Formula, Space group, System, Method, Remark, Result
rhombohedral MoS2, -, "two-dimensional crystal, N = 3 layers", PBE+D3(BJ), -, mean distance to the nearest neighbour 2.400 Å; height between the outermost atoms 15.17 Å; mean spacing of the layers 6.018 Å
CuBiTeSe, Pmc2_1, -, PBE+D3, -, calculated band gap 0.00 eV
HfTiSiGe, Pmmm, -, DFT (PBE), -, lattice constant a 3.807 Å; lattice constant b 3.836 Å; lattice constant c 4.635 Å; density 8.023 g/cm³; mean distance to the nearest neighbour 2.702 Å; mean distance from Ti to its 12 nearest neighbours 2.903 Å
Cs3Mg3Br5Cl4, P-1, -, SevenNet-0 (machine-learned potential), -, bulk modulus 18 GPa
Ta3MoO6, R3, -, r2SCAN+rVV10, doubtful: it includes the strain energy of another functional's geometry, formation energy -2.24 eV/atom
MgSn2Br6, P-31m, -, r2SCAN meta-GGA, -, volume 31.6 Å³/atom
HfTaSe4, P2/m, -, PBE+D3(BJ), -, volume 22.3 Å³/atom
W3Mo5, C2/m, "neutral W vacancy (next to 5 Mo and 3 W), 32-atom cell", DFT (PBEsol), -, density of states within about 0.4 eV of the Fermi level 0.585 states/eV per atom